nickel monosilicide, film with its surfaces parallel to the (100) planes, about 8 Å thick / GGA-PBE / work function: 4.89 eV
Nb3Au2 [I4/mmm], (001) surface, 7.6 Å film / GGA-PBEsol / work function: 4.84 eV